r2SCAN on HSE06 geometries gives a divacancy (V2) (V_Ge–V_Ge) in germanium (at the measured lattice, charge -1, spin 1/2, about Cs symmetry, nucleus: Ge with 4 Ge at 2.45 to 2.50 Å, 4.48 Å from the atom with the most spin, mean of 2 alike) (remark: this charge is never the stable one; may be spin-contaminated; the isotropic part lacks core polarization) an isotropic ⁷³Ge hyperfine constant of -6.69 MHz and an anisotropic ⁷³Ge hyperfine coupling constant b (A∥ = a + 2b) of -0.96 MHz.

PBEsol on HSE06 geometries predicts that carbon in an interstitial position (Cᵢ) in zincblende Si₀.₅Ge₀.₅ (an ordered alloy, charge -1, spin 1/2, about Cs symmetry, nucleus: Ge with 1 C at 1.88 Å and 2 Si at 2.32 Å, with the most spin) (remark: the isotropic part lacks core polarization) has an isotropic ⁷³Ge hyperfine constant of -29.8 MHz and an anisotropic ⁷³Ge hyperfine coupling constant b (A∥ = a + 2b) of -16.0 MHz.

PBEsol on HSE06 geometries gives a vacancy–hydrogen defect pair (V_Ge–Hᵢ) in rutile germanium dioxide (charge -2, spin 1/2, about Cs symmetry, nucleus: Ge with 6 O at 1.77 to 1.96 Å, 4.34 Å from the atom with the most spin) (remark: the isotropic part lacks core polarization) an isotropic ⁷³Ge hyperfine constant of 1.82 MHz and an anisotropic ⁷³Ge hyperfine coupling constant b (A∥ = a + 2b) of 0.01 MHz.

r2SCAN on HSE06 geometries predicts that a germanium–fluorine defect pair (Ge_Si–Fᵢ) in low quartz (silica) (charge 0, spin 1/2, about C1 symmetry, nucleus: Ge with 4 O at 1.72 to 1.97 Å and 1 F at 1.82 Å, part of the defect, 1.97 Å from the atom with the most spin) (remark: HSE06, which gave the structure, may spread the hole too far; the isotropic part lacks core polarization) has an isotropic ⁷³Ge hyperfine constant of 10.4 MHz and an anisotropic ⁷³Ge hyperfine coupling constant b (A∥ = a + 2b) of 0.45 MHz.

PBEsol on HSE06 geometries predicts that Ge on Al's site in α-Al2O3 (space group R-3c) (charge -2, spin 1/2, about C3 symmetry, nucleus: Ge with 3 O at 2.05 Å, part of the defect and with the most spin) (remark: this charge is never the stable one; the isotropic part lacks core polarization) has an isotropic ⁷³Ge hyperfine constant of -3.33 MHz and an anisotropic ⁷³Ge hyperfine coupling constant b (A∥ = a + 2b) of -40.8 MHz.